Calculated properties

| formula | system | theory | remark | log10 of the upper-bound bimolecular rate constant in cm³/(molecule·s) at 100 °C (high-pressure limit) | log10 of the upper-bound bimolecular rate constant in cm³/(molecule·s) at 200 °C (high-pressure limit) | log10 of the upper-bound bimolecular rate constant in cm³/(molecule·s) at 300 °C (high-pressure limit) | log10 of the upper-bound bimolecular rate constant in cm³/(molecule·s) at 400 °C (high-pressure limit) |
|---|---|---|---|---|---|---|---|
| the gas-phase protolysis GaF3 + CH3OH → Ga(CH3O)F2 + HF | - | collision-limit rate theory on PBE0-D3(BJ)//ωB97X-D3(BJ) | the same calculation in ωB97M-V missed its lab check on rates; no saddle was found, and the real rate may be far lower; the pair may be trapped as a complex | -11.7 | -11.2 | -10.8 | -10.6 |
| the gas-phase protolysis MoOCl3 + CH3OH → MoO(CH3O)Cl2 + HCl | - | collision-limit rate theory on PW6B95-D3(BJ)//ωB97X-D3(BJ) | the same calculation in ωB97M-V missed its lab check on rates; no saddle was found, and the real rate may be far lower | -10.8 | -10.7 | -10.7 | -10.6 |
| gas-phase protolysis ZnCl2 + HN(CH3)2 → Zn(N(CH3)2)Cl + HCl | - | collision-limit rate theory on r2SCAN-D4//ωB97X-D3(BJ) | the same calculation in ωB97M-V missed its lab check on rates; no saddle was found, and the real rate may be far lower | -25.0 | -21.7 | -19.6 | -18.0 |
| protonolysis reaction AlCl₃(g) + CH₃OH(g) → Al(CH₃O)Cl₂(g) + HCl(g) | - | collision-limit rate theory on ωB97M-V//ωB97X-D3(BJ) | this method missed its lab check on rates; no saddle was found, and the real rate may be far lower; the pair may be trapped as a complex | -11.5 | -11.1 | -10.8 | -10.6 |
| gas-phase oxidative addition Ru(chd)(CO)2 + SiH2Cl2 → RuH(SiHCl2)(chd)(CO)2 | chd: 1,3-cyclohexadiene | collision theory for hard spheres 5 Å across | not checked against measurements; no saddle was found, and the real rate may be far lower; may be far slower at low pressure | -9.6 | -9.5 | -9.5 | -9.5 |
| gas-phase protolysis CuCl + CH3CH(CH3)OH → Cu(CH3CH(CH3)O) + HCl | - | collision-limit rate theory on CCSD(T)//ωB97X-D3(BJ) | the same calculation in ωB97M-V missed its lab check on rates; no saddle was found, and the real rate may be far lower; the pair may be trapped as a complex | -25.9 | -22.6 | -20.4 | -18.9 |
| the gas-phase reaction Al(CH3CH(CH3)O)(CH3)2 + B(OH)(OSiH3)2 → Al(OB(OSiH3)2)(CH3)2 + CH3CH(CH3)OH | second reactant: a molecular model of boron's hydroxyl; surface modeled: silica | collision-limit rate theory on r2SCAN-D4//ωB97X-D3(BJ) | not checked against measurements; no saddle was found, and the real rate may be far lower; the pair has a much lower bound form, so the molecule may stay on the site instead; the new group bends back onto the metal, which a surface may not allow | -9.6 | -9.5 | -9.5 | -9.5 |
| gas-phase ligand exchange TiCpCl3 + BH3 → TiHCpCl2 + BH2Cl | - | collision-limit rate theory on CCSD(T)//ωB97X-D3(BJ) | not checked against measurements; no saddle was found, and the real rate may be far lower | -16.7 | -15.1 | -14.0 | -13.2 |
| ligand redistribution MoCl₄(g) + BH₃(g) → MoHCl₃(g) + BH₂Cl(g) | - | collision-limit rate theory on PW6B95-D3(BJ)//ωB97X-D3(BJ) | not checked against measurements; no saddle was found, and the real rate may be far lower | -9.5 | -9.3 | -9.2 | -9.2 |
| ligand redistribution MoO₂I₂(g) + Al(CH₃)₂Cl(g) → MoO₂ClI(g) + Al(CH₃)₂I(g) | - | collision-limit rate theory on ωB97M-V//ωB97X-D3(BJ) | not checked against measurements; no saddle was found, and the real rate may be far lower | -11.1 | -10.7 | -10.4 | -10.2 |
| protolytic cleavage of a ligand from AlF₃ by HN(CH₃)₂ yielding Al(N(CH₃)₂)F₂ and HF in the gas phase | - | collision-limit rate theory on ωB97M-V//ωB97X-D3(BJ) | this method missed its lab check on rates; no saddle was found, and the real rate may be far lower; the pair may be trapped as a complex | -21.0 | -18.7 | -17.1 | -16.0 |
| the gas-phase protolysis InCl3 + N2H4 → In(NH2NH)Cl2 + HCl | - | collision-limit rate theory on ωB97M-V//ωB97X-D3(BJ) | this method missed its lab check on rates; no saddle was found, and the real rate may be far lower; the pair may be trapped as a complex | -22.1 | -19.4 | -17.6 | -16.3 |
| the gas-phase protolysis CoCl2 + N2H4 → Co(NH2NH)Cl + HCl | - | collision-limit rate theory on r2SCAN-D4//ωB97X-D3(BJ) | the same calculation in ωB97M-V missed its lab check on rates; no saddle was found, and the real rate may be far lower; the pair may be trapped as a complex | -16.6 | -14.9 | -13.7 | -12.9 |
| gas-phase oxidative addition Ir(hfac)(CO) + SiH4 → IrH(SiH3)(hfac)(CO) | hfac: hexafluoroacetylacetonate | collision theory for hard spheres 5 Å across | not checked against measurements; no saddle was found, and the real rate may be far lower; may be far slower at low pressure | -9.4 | -9.3 | -9.3 | -9.3 |
| ligand redistribution CuCl(g) + BH₃(g) → CuH(g) + BH₂Cl(g) | - | collision-limit rate theory on PBE0-D3(BJ)//ωB97X-D3(BJ) | not checked against measurements; no saddle was found, and the real rate may be far lower | -11.2 | -10.8 | -10.4 | -10.2 |
| protonolysis reaction Al(CH₃)₂Cl(g) + N₂H₄(g) → Al(NH₂NH)(CH₃)₂(g) + HCl(g) | - | collision-limit rate theory on PBE0-D3(BJ)//ωB97X-D3(BJ) | the same calculation in ωB97M-V missed its lab check on rates; no saddle was found, and the real rate may be far lower; the pair may be trapped as a complex; a second search found a slower path, over a saddle | -21.1 | -18.8 | -17.2 | -16.1 |